First-principles data

compound & case & method & remark & result \\
\hline
gas-phase conversion of Hf(CH3O)2Cl2 to Hf(CH3O)3Cl via protonolysis by CH3OH with release of HCl & - & transition-state theory with Eckart tunneling on ωB97M-V//ωB97X-D3(BJ) & this method missed its lab check on rates & log₁₀ of the rate coefficient in cm³ molecule⁻¹ s⁻¹ at 100 °C in the high-pressure limit -16.2; log₁₀ of the rate coefficient in cm³ molecule⁻¹ s⁻¹ at 200 °C in the high-pressure limit -15.9; log₁₀ of the rate coefficient in cm³ molecule⁻¹ s⁻¹ at 300 °C in the high-pressure limit -15.6; log₁₀ of the rate coefficient in cm³ molecule⁻¹ s⁻¹ at 400 °C in the high-pressure limit -15.4 \\
the gas-phase abstraction Cu(P(CH3)3)Cp + CH3 → Cu(P(CH2)(CH3)2)Cp + CH4 & - & transition-state theory with Eckart tunneling on ωB97M-V//ωB97X-D3(BJ) & not checked against measurements & log₁₀ of the rate coefficient in cm³ molecule⁻¹ s⁻¹ at 100 °C in the high-pressure limit -19.3; log₁₀ of the rate coefficient in cm³ molecule⁻¹ s⁻¹ at 200 °C in the high-pressure limit -18.2; log₁₀ of the rate coefficient in cm³ molecule⁻¹ s⁻¹ at 300 °C in the high-pressure limit -17.4; log₁₀ of the rate coefficient in cm³ molecule⁻¹ s⁻¹ at 400 °C in the high-pressure limit -16.8 \\
gas-phase conversion of Ti(CH3O)I3 to Ti(CH3O)2I2 via protonolysis by CH3OH with release of HI & - & transition-state theory with Eckart tunneling on PW6B95-D3(BJ)//ωB97X-D3(BJ) & the same calculation in ωB97M-V missed its lab check on rates & log₁₀ of the rate coefficient in cm³ molecule⁻¹ s⁻¹ at 100 °C in the high-pressure limit -16.7; log₁₀ of the rate coefficient in cm³ molecule⁻¹ s⁻¹ at 200 °C in the high-pressure limit -16.1; log₁₀ of the rate coefficient in cm³ molecule⁻¹ s⁻¹ at 300 °C in the high-pressure limit -15.8; log₁₀ of the rate coefficient in cm³ molecule⁻¹ s⁻¹ at 400 °C in the high-pressure limit -15.5 \\
Sc(N(CH3)2)3(g) + N2H4(g) → Sc(N(CH3)2)2(NH2NH)(g) + HN(CH3)2(g) & - & transition-state theory with Eckart tunneling on PBE0-D3(BJ)//ωB97X-D3(BJ) & the same calculation in ωB97M-V missed its lab check on rates; in ωB97M-V at 300 °C it's limited by collisions, so only an upper bound; overstated, as the saddle lies below the reactants & log₁₀ of the rate coefficient in cm³ molecule⁻¹ s⁻¹ at 100 °C in the high-pressure limit -9.4; log₁₀ of the rate coefficient in cm³ molecule⁻¹ s⁻¹ at 200 °C in the high-pressure limit -9.3; log₁₀ of the rate coefficient in cm³ molecule⁻¹ s⁻¹ at 300 °C in the high-pressure limit -9.3; log₁₀ of the rate coefficient in cm³ molecule⁻¹ s⁻¹ at 400 °C in the high-pressure limit -9.3 \\
metathesis reaction TiH2F2 + SiH4 → TiH3F + SiH3F in the gas phase & - & transition-state theory with Eckart tunneling on PBE0-D3(BJ)//ωB97X-D3(BJ) & not checked against measurements & log₁₀ of the rate coefficient in cm³ molecule⁻¹ s⁻¹ at 100 °C in the high-pressure limit -25.2; log₁₀ of the rate coefficient in cm³ molecule⁻¹ s⁻¹ at 200 °C in the high-pressure limit -22.1; log₁₀ of the rate coefficient in cm³ molecule⁻¹ s⁻¹ at 300 °C in the high-pressure limit -20.3; log₁₀ of the rate coefficient in cm³ molecule⁻¹ s⁻¹ at 400 °C in the high-pressure limit -19.1 \\
gas-phase reaction MoH2Cp2 + Si(NH2)(OSiH3)3 → MoH(NH2)Cp2 + SiH(OSiH3)3 & second reactant: a molecular model of an amino group on oxide; surface modeled: silicon oxynitride & transition-state theory with Eckart tunneling on PW6B95-D3(BJ)//ωB97X-D3(BJ) & not checked against measurements; part of the path wasn't followed, so the barrier may be higher & log₁₀ of the rate coefficient in cm³ molecule⁻¹ s⁻¹ at 100 °C in the high-pressure limit -42.7; log₁₀ of the rate coefficient in cm³ molecule⁻¹ s⁻¹ at 200 °C in the high-pressure limit -37.5; log₁₀ of the rate coefficient in cm³ molecule⁻¹ s⁻¹ at 300 °C in the high-pressure limit -34.1; log₁₀ of the rate coefficient in cm³ molecule⁻¹ s⁻¹ at 400 °C in the high-pressure limit -31.7 \\
gas-phase abstraction W((CH3)3CN)2(N(CH3)2)2 + H → W(CH3C(CH2)(CH3)N)((CH3)3CN)(N(CH3)2)2 + H2 & - & transition-state theory with Eckart tunneling on PBE0-D3(BJ)//ωB97X-D3(BJ) & not checked against measurements & log₁₀ of the rate coefficient in cm³ molecule⁻¹ s⁻¹ at 100 °C in the high-pressure limit -14.0; log₁₀ of the rate coefficient in cm³ molecule⁻¹ s⁻¹ at 200 °C in the high-pressure limit -13.2; log₁₀ of the rate coefficient in cm³ molecule⁻¹ s⁻¹ at 300 °C in the high-pressure limit -12.6; log₁₀ of the rate coefficient in cm³ molecule⁻¹ s⁻¹ at 400 °C in the high-pressure limit -12.2 \\
the gas-phase protolysis Pt(CH3)2(cod) + CH3SH → Pt(CH3S)(CH3)(cod) + CH4 & cod: 1,5-cyclooctadiene & transition-state theory with Eckart tunneling on r²SCAN-D4//ωB97X-D3(BJ) & the same calculation in ωB97M-V missed its lab check on rates & log₁₀ of the rate coefficient in cm³ molecule⁻¹ s⁻¹ at 100 °C in the high-pressure limit -27.0; log₁₀ of the rate coefficient in cm³ molecule⁻¹ s⁻¹ at 200 °C in the high-pressure limit -24.6; log₁₀ of the rate coefficient in cm³ molecule⁻¹ s⁻¹ at 300 °C in the high-pressure limit -23.0; log₁₀ of the rate coefficient in cm³ molecule⁻¹ s⁻¹ at 400 °C in the high-pressure limit -21.8 \\
the gas-phase ligand exchange WH2(O)Cl2 + SiH4 → WH3(O)Cl + SiH3Cl & - & transition-state theory with Eckart tunneling on ωB97M-V//ωB97X-D3(BJ) (ωB97X-V for some structures) & not checked against measurements & log₁₀ of the rate coefficient in cm³ molecule⁻¹ s⁻¹ at 100 °C in the high-pressure limit -24.3; log₁₀ of the rate coefficient in cm³ molecule⁻¹ s⁻¹ at 200 °C in the high-pressure limit -22.0; log₁₀ of the rate coefficient in cm³ molecule⁻¹ s⁻¹ at 300 °C in the high-pressure limit -20.5; log₁₀ of the rate coefficient in cm³ molecule⁻¹ s⁻¹ at 400 °C in the high-pressure limit -19.4 \\
gas-phase protolysis TiCpCl3 + HCOOH → Ti(HCOO)Cl3 + CpH & - & transition-state theory with Eckart tunneling on PW6B95-D3(BJ)//ωB97X-D3(BJ) & the same calculation in ωB97M-V missed its lab check on rates & log₁₀ of the rate coefficient in cm³ molecule⁻¹ s⁻¹ at 100 °C in the high-pressure limit -34.0; log₁₀ of the rate coefficient in cm³ molecule⁻¹ s⁻¹ at 200 °C in the high-pressure limit -30.2; log₁₀ of the rate coefficient in cm³ molecule⁻¹ s⁻¹ at 300 °C in the high-pressure limit -27.6; log₁₀ of the rate coefficient in cm³ molecule⁻¹ s⁻¹ at 400 °C in the high-pressure limit -25.8 \\
gas-phase protolysis MoH2Cp2 + H2O2 → MoH(OOH)Cp2 + H2 & - & transition-state theory with Eckart tunneling on ωB97M-V//ωB97X-D3(BJ) & this method missed its lab check on rates & log₁₀ of the rate coefficient in cm³ molecule⁻¹ s⁻¹ at 100 °C in the high-pressure limit -41.6; log₁₀ of the rate coefficient in cm³ molecule⁻¹ s⁻¹ at 200 °C in the high-pressure limit -35.7; log₁₀ of the rate coefficient in cm³ molecule⁻¹ s⁻¹ at 300 °C in the high-pressure limit -31.8; log₁₀ of the rate coefficient in cm³ molecule⁻¹ s⁻¹ at 400 °C in the high-pressure limit -29.0 \\
gas-phase ligand exchange B(CH3)3 + Si(CH3)3(N(CH3)2) → B(CH3)2(N(CH3)2) + Si(CH3)4 & - & transition-state theory with Eckart tunneling on PW6B95-D3(BJ)//ωB97X-D3(BJ) & not checked against measurements & log₁₀ of the rate coefficient in cm³ molecule⁻¹ s⁻¹ at 100 °C in the high-pressure limit -36.8; log₁₀ of the rate coefficient in cm³ molecule⁻¹ s⁻¹ at 200 °C in the high-pressure limit -32.6; log₁₀ of the rate coefficient in cm³ molecule⁻¹ s⁻¹ at 300 °C in the high-pressure limit -29.8; log₁₀ of the rate coefficient in cm³ molecule⁻¹ s⁻¹ at 400 °C in the high-pressure limit -27.8 \\
the gas-phase abstraction Ir(Me-amd)(CO)2 + OH → Ir(CH3NC(CH2)NCH3)(CO)2 + H2O & Me-amd: N,N'-dimethylacetamidinate & transition-state theory with Eckart tunneling on ωB97M-V//ωB97X-D3(BJ) & not checked against measurements; overstated, as the saddle lies below the reactants & log₁₀ of the rate coefficient in cm³ molecule⁻¹ s⁻¹ at 100 °C in the high-pressure limit -11.9; log₁₀ of the rate coefficient in cm³ molecule⁻¹ s⁻¹ at 200 °C in the high-pressure limit -12.4; log₁₀ of the rate coefficient in cm³ molecule⁻¹ s⁻¹ at 300 °C in the high-pressure limit -12.7; log₁₀ of the rate coefficient in cm³ molecule⁻¹ s⁻¹ at 400 °C in the high-pressure limit -12.9 \\
the gas-phase ligand exchange Mo(CH3)3Cl2 + Al(CH3)3 → Mo(CH3)4Cl + Al(CH3)2Cl & - & transition-state theory with Eckart tunneling on PBE0-D3(BJ)//ωB97X-D3(BJ) & not checked against measurements; a lower saddle may exist; overstated, as the saddle lies below the reactants & log₁₀ of the rate coefficient in cm³ molecule⁻¹ s⁻¹ at 100 °C in the high-pressure limit -14.5; log₁₀ of the rate coefficient in cm³ molecule⁻¹ s⁻¹ at 200 °C in the high-pressure limit -14.6; log₁₀ of the rate coefficient in cm³ molecule⁻¹ s⁻¹ at 300 °C in the high-pressure limit -14.6; log₁₀ of the rate coefficient in cm³ molecule⁻¹ s⁻¹ at 400 °C in the high-pressure limit -14.6 \\
the gas-phase oxidative addition IrH(PF3)3 + CH4 → IrH2(CH3)(PF3)3 & - & transition-state theory with Eckart tunneling on r²SCAN-D4//ωB97X-D3(BJ) & the same calculation in ωB97M-V missed its lab check on rates; may be far slower at low pressure & log₁₀ of the rate coefficient in cm³ molecule⁻¹ s⁻¹ at 100 °C in the high-pressure limit -20.2; log₁₀ of the rate coefficient in cm³ molecule⁻¹ s⁻¹ at 200 °C in the high-pressure limit -18.8; log₁₀ of the rate coefficient in cm³ molecule⁻¹ s⁻¹ at 300 °C in the high-pressure limit -17.8; log₁₀ of the rate coefficient in cm³ molecule⁻¹ s⁻¹ at 400 °C in the high-pressure limit -17.1 \\
gas-phase conversion of RuCl3F to RuCl2F2 via protonolysis by HF with release of HCl & - & transition-state theory with Eckart tunneling on ωB97M-V//ωB97X-D3(BJ) & this method missed its lab check on rates; a ground state's spin is unsure; needs a change of spin, so may be far slower; another path, which needs no crossing of spins, may set the rate & log10 of the rate constant in cm³ molecule⁻¹ s⁻¹ (100 °C, quintet path, high-pressure limit) -17.9; log10 of the rate constant in cm³ molecule⁻¹ s⁻¹ (200 °C, quintet path, high-pressure limit) -16.8; log10 of the rate constant in cm³ molecule⁻¹ s⁻¹ (300 °C, quintet path, high-pressure limit) -16.0; log10 of the rate constant in cm³ molecule⁻¹ s⁻¹ (400 °C, quintet path, high-pressure limit) -15.4 \\